First-principles data

r2SCAN run on MgPt2Al in Fm-3m finished: wavelength (dip in reflectance) = 510 nm, reflectance (dip in reflectance) = 45 %
r2SCAN+rVV10 run on C18H12CuIN6S2 in P-1 finished: elastic constant (C45) = 0.4 GPa, elastic constant (C46) = -0.5 GPa, elastic constant (C56) = -1.5 GPa
r2SCAN+rVV10 run on KCeNpS4 in Imma finished: states at Fermi level with spin-orbit coupling = 0.84 per eV per atom
r2SCAN+rVV10 run on C26H20MnN10O4S2 in P-1 finished: site moments (Mn) = 4.13 μB
r2SCAN run on indium metaphosphate (InP3O9) in Cc finished: field gradient Vzz (In) = 2.68 ×10²¹ V/m², field gradient's asymmetry (In) = 0.13, quadrupole coupling size (In) = 50.1 MHz, highest NQR line (In) = 8.34 MHz
r2SCAN run on Sc3Cu4Ga7 in C2/m finished: states at the Fermi level per eV per atom of its element (Sc 3d) = 0.58, states at the Fermi level per eV per atom of its element (Cu 3d) = 0.078, states at the Fermi level per eV per atom of its element (Ga 4s) = 0.022, states at the Fermi level per eV per atom of its element (Ga 4p) = 0.18
r2SCAN+rVV10 run on AgSn2Bi in P4/mmm finished: states at Fermi level with spin-orbit coupling = 0.56 per eV per atom
r2SCAN+rVV10 run on La3P2Te in P-3m1 finished: states at the Fermi level per eV per atom of its element (La 5d) = 0.41, states at the Fermi level per eV per atom of its element (La 4f) = 0.049, states at the Fermi level per eV per atom of its element (P 3p) = 0.039, states at the Fermi level per eV per atom of its element (Te 5s) = 0.001, states at the Fermi level per eV per atom of its element (Te 5p) = 0.045
r2SCAN run on monoclinic NiCo2Se4 finished: net moment = 0.0 μB per atom
r2SCAN+U run on Rb3FeF6 in Fm-3m finished: mean Bader basin volume (Rb) = 26.7 Å³, mean Bader basin volume (Fe) = 7.1 Å³, mean Bader basin volume (F) = 16.8 Å³
r2SCAN run on Li2BaP2O7 in C2/c finished: nearest neighbours (P–O) = 1.52 Å, nearest neighbours (Li–O) = 1.94 Å, nearest neighbours (Ba–O) = 2.69 Å
r2SCAN+U run on cubic strontium manganite finished: mean electron mass = 0.39 electron masses